Calculated properties

compound & symmetry & system & method & remark & surface energy [J/m^2] \\
\hline
C40 TaSi2 & P6422 & (11-20) surface, 7.9 Å film & PET-MAD-S 1.6 (machine-learned potential) & - & 2.31 \\
(010) Y2SSe2 surface & Immm & slab thickness = 5.6 Å & LDA (VWN) & doubtful: it includes the strain energy of another functional's geometry & 0.49 \\
(100) Pd7CuAs2 surface & I4/mmm & slab thickness = 5.9 Å & DFT (PBEsol) & - & 1.36 \\
(11-20) CoAg3Cu2 surface & P3m1 & slab thickness = 4.1 Å & BEEF-vdW & doubtful: it includes the strain energy of another functional's geometry & 1.00 \\
(10-10) BaAu5 surface & P6/mmm & slab thickness = 4.0 Å & PET-OMAD-S (machine-learned potential) & - & 1.12 \\
(010) Zr2NiS4 surface & Cm & slab thickness = 7.3 Å & DFT-LDA & doubtful: it includes the strain energy of another functional's geometry & 1.16 \\
(110) HfZrAg surface & P4/mmm & slab thickness = 4.5 Å & HSE06 hybrid DFT & doubtful: it includes the strain energy of another functional's geometry & 1.84 \\
Pd2Ni & I4/mmm & (001) surface, 16.3 Å film & MEAM (force field) & - & 1.65 \\